Calculated properties

DD-r2SCANH predicts that a substitutional La impurity at the Ca site in Ca1 Mg2 O7 Ti2 [Imm2, #44] (1 in 4) (remark: doubtful: a hybrid seldom loses a moment, so this one has probably kept a false state from its start) has a calculated widest gap near the Fermi level of 4.141 eV, a calculated gap between filled and empty levels of 0.000 eV, a net spin moment of the cell of 0.000 μB and a largest spin moment on one atom of 0.000 μB.

Hartree-Fock gives a substitutional Co impurity at the Ag site (4-fold site) in Ag3 O4 P1 [P1̄, #2] (1 in 12) (remark: doubtful: the moment doesn't fit the electron count, so bands are partly filled on this k-mesh) a calculated widest gap near the Fermi level of 6.220 eV and a calculated gap between filled and empty levels of 0.000 eV.

HSE12s predicts that a substitutional Bi impurity at the Mn site in kieserite-type H₂MnSeO₅ (1 in 4) (remark: not the ground state; doubtful) has a calculated widest gap near the Fermi level of 2.287 eV.

WC predicts that Ba1 Li2 Nb2 O7 [I4/mmm, #139] has a calculated widest gap near the Fermi level of 1.507 eV and a calculated gap between filled and empty levels of 1.507 eV.